Calculated properties

When Ti3Mo (Pm-3n, #223) is calculated with r2SCAN, the largest atom-resolved magnetic moment is 0.51 Bohr magnetons, the μ_0M_s is 0.33 T and the absolute spin polarisation at the Fermi level is 32 %.
We ran r2SCAN+rVV10 on MoMnSb2 (Cm, #8) (remark: the magnetic order is undecided) and found that its largest atom-resolved magnetic moment is 3.98 Bohr magnetons, its μ_0M_s is 0.44 T, its absolute spin polarisation at the Fermi level is 1 % and its FM stabilisation energy against the most favourable competing order is -3 meV per magnetic atom.
We ran r2SCAN+U on CuNi2PtO5 (Cmmm, #65) (remark: the magnetic order is undecided) and found that its largest atom-resolved magnetic moment is 1.67 Bohr magnetons, its μ_0M_s is 0.00 T and its absolute spin polarisation at the Fermi level is 34 %.
We ran r2SCAN on Mg3FeInN4 (Pna2_1, #33) and found that its largest atom-resolved magnetic moment is 3.33 Bohr magnetons, its μ_0M_s is 0.00 T and its FM stabilisation energy against the most favourable competing order is -513 meV per magnetic atom.
When Co2VO5 (Cc) is calculated with r2SCAN+U, the largest atom-resolved magnetic moment is 2.86 Bohr magnetons and the μ_0M_s is 0.00 T.
When KNiO2 (C2/m, #12) is calculated with r2SCAN+U, the largest atom-resolved magnetic moment is 1.03 Bohr magnetons, the μ_0M_s is 0.00 T and the FM stabilisation energy against the most favourable competing order is -5.9 meV per magnetic atom.
We ran r2SCAN on GdInO2 (P-3m1) (remark: the magnetic order is undecided) and found that its largest atom-resolved magnetic moment is 6.87 Bohr magnetons, its μ_0M_s is 0.12 T, its absolute spin polarisation at the Fermi level is 30 % and its FM stabilisation energy against the most favourable competing order is -2 meV per magnetic atom.
We ran r2SCAN+U+rVV10 on CrWF7 (P-1) (remark: the magnetic order is undecided) and found that its largest atom-resolved magnetic moment is 2.40 Bohr magnetons, its μ_0M_s is 0.00 T and its FM stabilisation energy against the most favourable competing order is -3 meV per magnetic atom.
When MnFeGa2 (P-1, #2) is calculated with r2SCAN, the largest atom-resolved magnetic moment is 3.88 Bohr magnetons, the μ_0M_s is 1.05 T, the absolute spin polarisation at the Fermi level is 28 % and the FM stabilisation energy against the most favourable competing order is 11 meV per magnetic atom.
We ran r2SCAN+U on Cu3VO5 (C2/m) (remark: the magnetic order is undecided) and found that its largest atom-resolved magnetic moment is 0.56 Bohr magnetons, its μ_0M_s is 0.00 T, its absolute spin polarisation at the Fermi level is 0.00 % and its FM stabilisation energy against the most favourable competing order is -3.8 meV per magnetic atom.
When AuAl2TiS5 (C2/m) is calculated with r2SCAN+rVV10 (remark: the magnetic order is undecided), the largest atom-resolved magnetic moment is 0.73 Bohr magnetons, the μ_0M_s is 0.06 T, the absolute spin polarisation at the Fermi level is 100 % and the FM stabilisation energy against the most favourable competing order is 1 meV per magnetic atom.
When NiCoMoS4 (Pmmn, #59) is calculated with r2SCAN+rVV10, the largest atom-resolved magnetic moment is 0.80 Bohr magnetons, the μ_0M_s is 0.00 T and the absolute spin polarisation at the Fermi level is 0.00 %.
When CrNi2Ir (Pnma, #62) is calculated with r2SCAN, the largest atom-resolved magnetic moment is 2.36 Bohr magnetons, the μ_0M_s is 0.26 T, the absolute spin polarisation at the Fermi level is 65 % and the FM stabilisation energy against the most favourable competing order is 13 meV per magnetic atom.
We ran r2SCAN+U on Cu2MnSn3O8 (R-3m, #166) (remark: the magnetic order is undecided) and found that its largest atom-resolved magnetic moment is 4.26 Bohr magnetons, its μ_0M_s is 0.00 T, its absolute spin polarisation at the Fermi level is 0.00 % and its FM stabilisation energy against the most favourable competing order is -4 meV per magnetic atom.
We ran r2SCAN on antiperovskite Mn3HgN (Pm-3m) and found that its largest atom-resolved magnetic moment is 3.42 Bohr magnetons, its μ_0M_s is 0.61 T, its absolute spin polarisation at the Fermi level is 32 % and its FM stabilisation energy against the most favourable competing order is -29 meV per magnetic atom.
We ran r2SCAN+U on CrMoO4 (I4_1md, #109) and found that its largest atom-resolved magnetic moment is 2.41 Bohr magnetons, its μ_0M_s is 0.73 T and its FM stabilisation energy against the most favourable competing order is 18 meV per magnetic atom.